| Crystal | Symmetry | lab value | Theory | Compression modulus [GPa] |
|---|---|---|---|---|
| tetragonal MnKTe2 | I-4m2 | - | r2SCAN | 23 |
| cubic Mo3Ta | Fm-3m | - | r2SCAN | 257 |
| tetragonal BeFeGe | I4mm | - | r2SCAN | 189 |
| triclinic (PH4)Cl·3HF | P1 | - | r²SCAN+rVV10 | 15 |
| trigonal HgAs2 | P-3m1 | - | r2SCAN | 22 |
| rhombohedral ScOF | R-3m | - | r2SCAN | 166 |
| hexagonal AgK3CO3 | P63/mmc | - | r2SCAN | 15 |
| orthorhombic Ac3SbO3 | Pnma | - | r2SCAN | 78 |
| Hf2TiO6 | P42/mnm | - | r²SCAN+U | 229 |
| YScSnSe4 | R3m | - | r²SCAN+rVV10 | 36 |
| tetragonal PtRh5Hf2B | I4mm | - | r2SCAN | 247 |
| orthorhombic VCs3O4 | Pnma | - | r2SCAN | 30 |
| tetragonal SnPd3Mg6 | P4/mmm | - | PBEsol | 63 |
| Au2Cd3 | P-3m1 | - | r²SCAN+rVV10 | 93 |
| rhombohedral Zn14Cu3Y2 | R-3m | - | r2SCAN | 103 |
| tetragonal MnSc | P4/mmm | - | r2SCAN | 62 |
| rhombohedral Bi3SnNa | R3m | - | r²SCAN+rVV10 | 28 |
| triclinic WCuCa2O6 | P-1 | - | r²SCAN+U | 139 |
| YSc2Au3Sb4 | I-42d | - | r²SCAN+rVV10 | 92 |
| monoclinic BiLuCl6 | C2 | - | PBEsol | 6 |
| monoclinic As2Te2Se | P21/c | - | r²SCAN+rVV10 | 20 |
| rhombohedral AlBiO3 | - | - | r2SCAN | 133 |
| tetragonal BeThB3 | P4/mbm | - | PBEsol | 162 |
| InSb-I | - | bulk modulus = 46.9 GPa | r2SCAN | 43 |
| Ta2W2Mo2C3N3 | Imm2 | - | r2SCAN | 376 |
| Os4AlSi3 | Im-3m | - | PBEsol | 299 |
| monoclinic Mo2Ca2C3 | C2/m | - | PBEsol | 106 |
| NaBi3Se5 | C2/m | - | r²SCAN+rVV10 | 38 |
| trigonal Al2La3I4 | P3m1 | - | r2SCAN | 17 |
| Ta3Al3C | Fd-3m | - | r2SCAN | 204 |
| orthorhombic CoMgLiB6 | Pmma | - | PBEsol | 182 |
| Ge3Te2Se | P-3m1 | - | r²SCAN+rVV10 | 59 |